Calculated properties

compound	symmetry	case	theory	remark	result	measured
beta-bismuth tantalate	-	Lu_Bi (site 2 of 2), 1/4 substitution	MACE-MPA-0+D3(BJ) (machine-learned potential)	-	substitution energy E_sub -5.90 eV	-
orthorhombic ordered Cs0.2Rb0.8Br	Immm	Sr_Rb (site 2 of 2), 1/12 substitution	GGA-PBEsol	-	substitution energy E_sub 0.70 eV	-
orthorhombic CaCu2O3	Pmmn	N_O (4-fold site), 1/24 substitution	HSE06	doubtful: the cells may differ in a second way, such as a distortion that only some of them made, so their differences needn't come from the stated change	DOS near EF (about ±0.4 eV) 0.183 states/eV per atom	-
orthorhombic mercury sulfide (HgS)	Pmn2_1	-	LAK	-	onset of the high-absorption region (α ≥ 10/μm) 2.189 eV; reflectance at 589 nm 29.90 %; refractive index at 589 nm 3.368; extinction coefficient k at 589 nm 0.372; refractive index at 193 nm 1.825; extinction coefficient k at 193 nm 1.492	HgS (cinnabar, P3121): refractive index 2.854 (at 589 nm)
Mo4CoGaSe5S3	Cm	-	r²SCAN	-	avg. NN distance (S) 2.266 Å; avg. NN distance (Se) 2.306 Å	-
cubic Sr6TaO8	Fm-3m	Na_Sr, 1/12 substitution	r2SCAN+SOC	-	DOS near EF (about ±0.4 eV) 0.212 states/eV per atom	-
tetragonal NbVMn2	P4/mmm	(110)-oriented surface, 6.2 Å thin film	r²SCAN	doubtful	workfunction 4.40 eV	-
Sr3OsO6	P-1	neutral Sr vacancy (5-fold site), 30-atom cell	r²SCAN	-	average outward displacement of the defect's nearest neighbors 0.096 Å; maximum host-atom displacement 1.365 Å	-